Calculations on Y₂RhCu [#225] with DFT-r2SCAN yield a states at the Fermi level per eV per atom of its element (Y 4d) of 0.68, a states at the Fermi level per eV per atom of its element (Rh 4d) of 0.31 and a states at the Fermi level per eV per atom of its element (Cu 3d) of 0.12.
Calculations on Fe2Ni2Ga [R-3m] with DFT-r2SCAN yield a states at the Fermi level per eV per atom of its element (Fe 3d) of 0.75, a states at the Fermi level per eV per atom of its element (Ni 3d) of 0.99, a states at the Fermi level per eV per atom of its element (Ga 4s) of 0.048 and a states at the Fermi level per eV per atom of its element (Ga 4p) of 0.33.
Calculations on Sr2Au2Sb [Immm] with r2SCAN+rVV10 yield a states at the Fermi level per eV per atom of its element (Sr 4d) of 0.45, a states at the Fermi level per eV per atom of its element (Au 5d) of 0.048, a states at the Fermi level per eV per atom of its element (Sb 5s) of 0.061 and a states at the Fermi level per eV per atom of its element (Sb 5p) of 0.29.
Calculations on Mn₂Al₁₃ [#2] with DFT-r2SCAN yield a states at the Fermi level per eV per atom of its element (Mn 3d) of 0.83 and a states at the Fermi level per eV per atom of its element (Al 3p) of 0.21.